- orthorhombic Ba₂Bi₂O₇ [Imma], Oᵢ center: r2SCAN with HSE06 band edges (0/+) level's depth below the conduction band minimum 0.41 eV
- monoclinic V₂WO₈ [Cm], vanadium self-interstitial: r2SCAN with HSE06 band edges (remark: further charges may be stable) (4+/5+) level's depth below the conduction band minimum 0.47 eV
- triclinic Hf₇TiO₁₆ [P1], Tiᵢ center: r2SCAN with HSE06 band edges (remark: further charges may be stable) (2+/3+) level's depth below the conduction band minimum 1.51 eV
- Ba3Sr3Sb2N2 [P63/mmc], C on N's site: r2SCAN+rVV10 with HSE06 band edges (−/0) level's depth below the conduction band minimum 0.45 eV